Simulation summary

Zr-doped In2O3 (Ia-3, 6.25% of In sites substituted, 1.9×10²¹ cm⁻³), ordered array of neutral impurities, 6 nearest-neighbor O, pure host's r2SCAN lattice, local symmetry 2, spin-orbit coupling neglected by TASK on r2SCAN geometries (remark: the same calculation in HSE06 missed its lab check; another form is close in energy, and other methods may prefer it) => rigid-band blue shift of the absorption edge of the undoped host at the same electron density 1.623 eV, m*_opt (undoped host, rigid bands, same electron concentration) 0.461 mₑ, unscreened Drude plasma frequency of the pure host with equivalent rigid-band electron doping 2.39 eV
Ge-doped InAs (F-43m, 6.6×10²⁰ cm⁻³, 3.7% of As sites substituted), periodic doping, neutral charge state, lattice vectors held at pristine r2SCAN+rVV10 values, SOC off by HSE06 on r2SCAN geometries (remark: this method missed its lab check) => Burstein–Moss shift of the undoped host at the same hole concentration in the rigid-band approximation 0.414 eV, optical effective mass of the undoped host at the same hole concentration in the rigid-band approximation 0.457 mₑ, unscreened plasma energy of the undoped host in the rigid-band approximation at the same hole concentration 1.41 eV
InGaZnO4:H (R3m, 2.78% substitution on the O site, [H] = 1.4×10²¹ cm⁻³), crystal with Ga and Zn in separate layers, periodic array of neutral dopants, site beside 1 Ga and 3 Zn, at the undoped r2SCAN lattice, site symmetry m, no spin-orbit coupling by TASK on r2SCAN geometries (remark: the same calculation in HSE06 missed its lab check) => rigid-band blue shift of the absorption edge of the undoped host at the same electron density 1.265 eV, m*_opt (undoped host, rigid bands, same electron concentration) 0.476 mₑ, unscreened Drude plasma frequency of the pure host with equivalent rigid-band electron doping 1.99 eV
crystalline GaAs (F-43m) containing 6.25 Sn_Ga impurities per hundred Ga sites (1.4×10²¹ cm⁻³), periodic neutral impurities, r2SCAN lattice of the undoped host, spin-orbit coupling neglected by r²SCAN (remark: the same calculation in HSE06 missed its lab check) => rigid-band blue shift of the absorption edge of the undoped host at the same electron density 0.962 eV, m*_opt (undoped host, rigid bands, same electron concentration) 0.234 mₑ, unscreened Drude plasma frequency of the pure host with equivalent rigid-band electron doping 2.84 eV
Sn-doped InP (F-43m, 3.1×10²⁰ cm⁻³, 1.56% of In sites substituted), periodic doping, neutral charge state, lattice vectors held at pristine r2SCAN+rVV10 values, SOC off by LAK on r2SCAN geometries (remark: the same calculation in HSE06 missed its lab check; the sampled k-points may miss some valleys) => shift of the absorption edge to higher energy in the dopant-free host with the same number of extra electrons in jellium 0.806 eV, optical effective mass of the undoped host with the same number of electrons added in a jellium background 0.280 mₑ, bare plasma energy of the jellium-doped host at the same electron density 1.23 eV
Mg-doped GaAs (F-43m, 8.1×10²⁰ cm⁻³, 3.7% of Ga sites substituted), periodic neutral impurities, r2SCAN lattice of the undoped host, spin-orbit coupling neglected by HSE06 on r2SCAN geometries (remark: this method missed its lab check) => Burstein–Moss shift of the undoped host at the same hole concentration in the rigid-band approximation 0.480 eV, optical effective mass of the undoped host at the same hole concentration in the rigid-band approximation 0.408 mₑ, unscreened plasma energy of the undoped host in the rigid-band approximation at the same hole concentration 1.66 eV
Ge-doped GaAs (F-43m, 8.1×10²⁰ cm⁻³, 3.7% of As sites substituted), periodic neutral impurities, r2SCAN lattice of the undoped host, spin-orbit coupling neglected by HSE06 on r2SCAN geometries (remark: this method missed its lab check) => increase in the optical absorption threshold energy 0.367 eV, m*_h,opt 0.400 mₑ, unscreened Drude plasma energy 1.67 eV
Mg-doped InP (F-43m, 6.1×10²⁰ cm⁻³, 3.12% of In sites substituted), periodic doping, neutral charge state, lattice vectors held at pristine r2SCAN+rVV10 values, SOC off by HSE06 on r2SCAN geometries (remark: this method missed its lab check) => Burstein–Moss shift of the undoped host at the same hole concentration in the rigid-band approximation 0.337 eV, optical effective mass of the undoped host at the same hole concentration in the rigid-band approximation 0.496 mₑ, unscreened plasma energy of the undoped host in the rigid-band approximation at the same hole concentration 1.31 eV
In-doped ZnO (P63mc, 6.25% of Zn sites substituted, 2.6×10²¹ cm⁻³), periodic neutral impurities, r2SCAN lattice of the undoped host, spin-orbit coupling neglected by LAK on r2SCAN geometries (remark: the same calculation in HSE06 missed its lab check) => rigid-band blue shift of the absorption edge of the undoped host at the same electron density 1.965 eV, m*_opt (undoped host, rigid bands, same electron concentration) 0.579 mₑ, unscreened Drude plasma frequency of the pure host with equivalent rigid-band electron doping 2.51 eV
SnO2 (P42/mnm) with H on 1.04% of the O sites (5.7×10²⁰ cm⁻³), periodic array of neutral dopants, at the undoped r2SCAN lattice, no spin-orbit coupling by r²SCAN (remark: the same calculation in HSE06 missed its lab check) => rigid-band blue shift of the absorption edge of the undoped host at the same electron density 1.027 eV, m*_opt (undoped host, rigid bands, same electron concentration) 0.344 mₑ, unscreened Drude plasma frequency of the pure host with equivalent rigid-band electron doping 1.52 eV
InGaZnO4:Ta (R3m, 11.1% substitution on the Ga site, [Ta] = 1.4×10²¹ cm⁻³), periodically doped crystal, Ga and Zn segregated by layer, neutral dopants, cell held at the pristine r2SCAN size and shape, no spin-orbit interaction by r²SCAN (remark: the same calculation in HSE06 missed its lab check) => rigid-band blue shift of the absorption edge of the undoped host at the same electron density 1.882 eV, m*_opt (undoped host, rigid bands, same electron concentration) 0.639 mₑ, unscreened Drude plasma frequency of the pure host with equivalent rigid-band electron doping 2.42 eV
Fd-3m Ge_(1−x)Bi_x with x = 1.85% (8.1×10²⁰ substitutional Bi atoms per cm³), periodic dopants in charge state q = 0, undoped lattice parameters from r2SCAN, w/o SOC, CB edge taken as E_c(L) by r²SCAN (remark: the same calculation in HSE06 missed its lab check) => rigid-band blue shift of the absorption edge of the undoped host at the same electron density 0.525 eV, m*_opt (undoped host, rigid bands, same electron concentration) 0.176 mₑ, unscreened Drude plasma frequency of the pure host with equivalent rigid-band electron doping 2.52 eV
Sb-doped ZnO (P63mc, 6.25% of Zn sites substituted, 2.6×10²¹ cm⁻³), periodic array of neutral dopants, at the undoped r2SCAN lattice, site symmetry 1, no spin-orbit coupling by r²SCAN (remark: the same calculation in HSE06 missed its lab check; another form is close in energy, and other methods may prefer it) => rigid-band blue shift of the absorption edge of the undoped host at the same electron density 1.998 eV, m*_opt (undoped host, rigid bands, same electron concentration) 0.584 mₑ, unscreened Drude plasma frequency of the pure host with equivalent rigid-band electron doping 2.50 eV
crystalline InAs (F-43m) containing 6.25 Zn_In impurities per hundred In sites (1.1×10²¹ cm⁻³), periodic doping, neutral charge state, lattice vectors held at pristine r2SCAN+rVV10 values, SOC off by LAK on r2SCAN geometries (remark: the same calculation in HSE06 missed its lab check) => Burstein–Moss shift of the undoped host at the same hole concentration in the rigid-band approximation 0.534 eV, optical effective mass of the undoped host at the same hole concentration in the rigid-band approximation 0.516 mₑ, unscreened plasma energy of the undoped host in the rigid-band approximation at the same hole concentration 1.72 eV
Ge (Fd-3m) with In on 1.56% of the Ge sites (6.8×10²⁰ cm⁻³), periodic array of neutral dopants, at the undoped r2SCAN lattice, no spin-orbit coupling, conduction band edge taken at L by LAK on r2SCAN geometries (remark: the same calculation in HSE06 missed its lab check) => Burstein–Moss shift of the undoped host at the same hole concentration in the rigid-band approximation 0.589 eV, optical effective mass of the undoped host at the same hole concentration in the rigid-band approximation 0.296 mₑ, unscreened plasma energy of the undoped host in the rigid-band approximation at the same hole concentration 1.78 eV
Mg-doped GaN (P63mc, 2.78% of Ga sites substituted, 1.2×10²¹ cm⁻³), periodic neutral impurities, r2SCAN lattice of the undoped host, spin-orbit coupling neglected by HSE06 on r2SCAN geometries (remark: this method missed its lab check) => Burstein–Moss shift of the undoped host at the same hole concentration in the rigid-band approximation 0.297 eV, optical effective mass of the undoped host at the same hole concentration in the rigid-band approximation 1.36 mₑ, unscreened plasma energy of the undoped host in the rigid-band approximation at the same hole concentration 1.11 eV
InAs (F-43m) with Mg on 3.12% of the In sites (5.6×10²⁰ cm⁻³), periodic array of neutral dopants, at the undoped r2SCAN+rVV10 lattice, no spin-orbit coupling by HSE06 on r2SCAN geometries (remark: this method missed its lab check) => Burstein–Moss shift of the undoped host at the same hole concentration in the rigid-band approximation 0.387 eV, optical effective mass of the undoped host at the same hole concentration in the rigid-band approximation 0.450 mₑ, unscreened plasma energy of the undoped host in the rigid-band approximation at the same hole concentration 1.30 eV
GaAs (F-43m) with Se on 3.12% of the As sites (6.9×10²⁰ cm⁻³), periodic array of neutral dopants, at the undoped r2SCAN lattice, no spin-orbit coupling by LAK on r2SCAN geometries (remark: the same calculation in HSE06 missed its lab check; the sampled k-points may miss some valleys) => shift of the absorption edge to higher energy in the dopant-free host with the same number of extra electrons in jellium 0.636 eV, optical effective mass of the undoped host with the same number of electrons added in a jellium background 0.211 mₑ, bare plasma energy of the jellium-doped host at the same electron density 2.12 eV
Zn-doped GaAs (F-43m, 3.4×10²⁰ cm⁻³, 1.56% of Ga sites substituted), periodic neutral impurities, r2SCAN lattice of the undoped host, spin-orbit coupling neglected by r²SCAN (remark: the same calculation in HSE06 missed its lab check) => increase in the optical absorption threshold energy 0.265 eV, m*_h,opt 0.403 mₑ, unscreened Drude plasma energy 1.08 eV
antimony-doped SnO2 (space group P42/mnm) with 4.17% of the tin substituted (1.1×10²¹ dopant atoms/cm³), periodic neutral impurities, r2SCAN lattice of the undoped host, spin-orbit coupling neglected by r²SCAN (remark: the same calculation in HSE06 missed its lab check) => rigid-band blue shift of the absorption edge of the undoped host at the same electron density 1.486 eV, m*_opt (undoped host, rigid bands, same electron concentration) 0.405 mₑ, unscreened Drude plasma frequency of the pure host with equivalent rigid-band electron doping 1.98 eV
heavily bismuth-doped germanium (Fd-3m, 3.12% of sites substituted, 1.4×10²¹ cm⁻³), periodic dopants in charge state q = 0, undoped lattice parameters from r2SCAN, w/o SOC, CB edge taken as E_c(L) by LAK on r2SCAN geometries (remark: the same calculation in HSE06 missed its lab check; the sampled k-points may miss some valleys) => shift of the absorption edge to higher energy in the dopant-free host with the same number of extra electrons in jellium 0.470 eV, optical effective mass of the undoped host with the same number of electrons added in a jellium background 0.214 mₑ, bare plasma energy of the jellium-doped host at the same electron density 2.97 eV
Br-doped ZnO (P63mc, 2.78% of O sites substituted, 1.2×10²¹ cm⁻³), periodic neutral impurities, r2SCAN lattice of the undoped host, spin-orbit coupling neglected by HSE06 on r2SCAN geometries (remark: this method missed its lab check) => rigid-band blue shift of the absorption edge of the undoped host at the same electron density 1.320 eV, m*_opt (undoped host, rigid bands, same electron concentration) 0.447 mₑ, unscreened Drude plasma frequency of the pure host with equivalent rigid-band electron doping 1.90 eV
InGaZnO4 (R3m) with Ge on 25% of the Ga sites (3.1×10²¹ cm⁻³), crystal with Ga and Zn in separate layers, periodic array of neutral dopants, at the undoped r2SCAN lattice, no spin-orbit coupling by r²SCAN (remark: the same calculation in HSE06 missed its lab check) => rigid-band blue shift of the absorption edge of the undoped host at the same electron density 1.984 eV, m*_opt (undoped host, rigid bands, same electron concentration) 0.659 mₑ, unscreened Drude plasma frequency of the pure host with equivalent rigid-band electron doping 2.53 eV
Ge-doped GaAs (F-43m, 6.9×10²⁰ cm⁻³, 3.12% of As sites substituted), periodic neutral impurities, r2SCAN lattice of the undoped host, spin-orbit coupling neglected by LAK on r2SCAN geometries (remark: the same calculation in HSE06 missed its lab check) => increase in the optical absorption threshold energy 0.334 eV, m*_h,opt 0.422 mₑ, unscreened Drude plasma energy 1.50 eV
InAs (F-43m) with Zn on 3.7% of the In sites (6.6×10²⁰ cm⁻³), periodic array of neutral dopants, at the undoped r2SCAN+rVV10 lattice, no spin-orbit coupling by LAK on r2SCAN geometries (remark: the same calculation in HSE06 missed its lab check) => Burstein–Moss shift of the undoped host at the same hole concentration in the rigid-band approximation 0.382 eV, optical effective mass of the undoped host at the same hole concentration in the rigid-band approximation 0.494 mₑ, unscreened plasma energy of the undoped host in the rigid-band approximation at the same hole concentration 1.35 eV
Te-doped GaAs (F-43m, 3.4×10²⁰ cm⁻³, 1.56% of As sites substituted), periodic neutral impurities, r2SCAN lattice of the undoped host, spin-orbit coupling neglected by r²SCAN (remark: the same calculation in HSE06 missed its lab check; the sampled k-points may miss some valleys) => shift of the absorption edge to higher energy in the dopant-free host with the same number of extra electrons in jellium 0.663 eV, optical effective mass of the undoped host with the same number of electrons added in a jellium background 0.176 mₑ, bare plasma energy of the jellium-doped host at the same electron density 1.64 eV
Fd-3m Ge_(1−x)P_x with x = 1.56% (6.8×10²⁰ substitutional P atoms per cm³), periodic dopants in charge state q = 0, undoped lattice parameters from r2SCAN, w/o SOC, CB edge taken as E_c(L) by TASK on r2SCAN geometries (remark: the same calculation in HSE06 missed its lab check) => rigid-band blue shift of the absorption edge of the undoped host at the same electron density 0.540 eV, m*_opt (undoped host, rigid bands, same electron concentration) 0.166 mₑ, unscreened Drude plasma frequency of the pure host with equivalent rigid-band electron doping 2.38 eV
Be-doped InAs (F-43m, 6.6×10²⁰ cm⁻³, 3.7% of In sites substituted), periodic doping, neutral charge state, lattice vectors held at pristine r2SCAN+rVV10 values, SOC off by r²SCAN (remark: the same calculation in HSE06 missed its lab check) => Burstein–Moss shift of the undoped host at the same hole concentration in the rigid-band approximation 0.431 eV, optical effective mass of the undoped host at the same hole concentration in the rigid-band approximation 0.478 mₑ, unscreened plasma energy of the undoped host in the rigid-band approximation at the same hole concentration 1.38 eV
rhombohedral (R3m) InGaZnO4 in which 6.25% of the Ga is replaced by Zr ([Zr] = 7.7×10²⁰ cm⁻³), periodically doped crystal, Ga and Zn segregated by layer, neutral dopants, cell held at the pristine r2SCAN size and shape, no spin-orbit interaction by r²SCAN (remark: the same calculation in HSE06 missed its lab check) => rigid-band blue shift of the absorption edge of the undoped host at the same electron density 1.005 eV, m*_opt (undoped host, rigid bands, same electron concentration) 0.391 mₑ, unscreened Drude plasma frequency of the pure host with equivalent rigid-band electron doping 1.64 eV
Si-doped GaAs (F-43m, 6.9×10²⁰ cm⁻³, 3.12% of Ga sites substituted), periodic neutral impurities, r2SCAN lattice of the undoped host, spin-orbit coupling neglected by r²SCAN (remark: the same calculation in HSE06 missed its lab check; the sampled k-points may miss some valleys) => shift of the absorption edge to higher energy in the dopant-free host with the same number of extra electrons in jellium 0.791 eV, optical effective mass of the undoped host with the same number of electrons added in a jellium background 0.198 mₑ, bare plasma energy of the jellium-doped host at the same electron density 2.19 eV
InGaZnO4:Sn (R3m, 11.1% substitution on the Ga site, [Sn] = 1.4×10²¹ cm⁻³), periodically doped crystal, Ga and Zn segregated by layer, neutral dopants, cell held at the pristine r2SCAN size and shape, no spin-orbit interaction by HSE06 on r2SCAN geometries (remark: this method missed its lab check) => rigid-band blue shift of the absorption edge of the undoped host at the same electron density 1.341 eV, m*_opt (undoped host, rigid bands, same electron concentration) 0.455 mₑ, unscreened Drude plasma frequency of the pure host with equivalent rigid-band electron doping 2.03 eV
Se-substituted GaN (P63mc, N-site dopant fraction 1.39%, dopant density 6.1×10²⁰ cm⁻³), periodic neutral impurities, r2SCAN lattice of the undoped host, spin-orbit coupling neglected by r²SCAN (remark: the same calculation in HSE06 missed its lab check) => rigid-band blue shift of the absorption edge of the undoped host at the same electron density 1.088 eV, m*_opt (undoped host, rigid bands, same electron concentration) 0.370 mₑ, unscreened Drude plasma frequency of the pure host with equivalent rigid-band electron doping 1.51 eV